crystal; space group; system; functional; remark; result
TiRh2Al; I4/mmm; (100) surface, 4.1 Å film; PBEsol; -; density of states within about 0.2 eV of the Fermi level 0.834 states/eV per atom
Hf3Zr2C5; I4/mmm; (110) surface, 4.6 Å film; PBEsol; -; surface energy 2.0 J/m2
SrNbIr2Al; I-4m2; -; PBEsol; -; density of states within about 0.4 eV of the Fermi level 0.800 states/eV per atom
Y3MnAl3Ge2; P-62m; (10-10) slab, slab thickness = 17.9 Å; HISS; not the ground state; magnetic moment 0.4 μB/atom
Mg3ZnW4N8; C2/m; -; r2SCAN; -; formation energy -0.9 eV/atom
Nb2Mn3Ge; R-3m; -; HSEsol; -; "density of states within about 0.4 eV of the Fermi level 0.513 states/eV per atom; spin polarisation near the Fermi level -11.88 %; largest spin moment on one atom 2.934 μB"
BaMgAu; P4/nmm; (101) surface, 11.9 Å film; r2SCAN; -; "mean distance to the nearest neighbour 2.937 Å; distance between the film's outermost nuclei 10.84 Å; shortest distance between two atoms 2.647 Å"
A15 Mo3Ge; Pm-3n; Re_Ge defect, sublattice concentration 1/8; PBEsol; -; density of states within about 0.4 eV of the Fermi level 0.606 states/eV per atom